Simulation summary

According to ωB97M-V//ωB97X-D3(BJ), gaseous C2H5 (name: ethyl radical) has an energy change on structural relaxation of the cation after vertical ionization of -0.45 eV.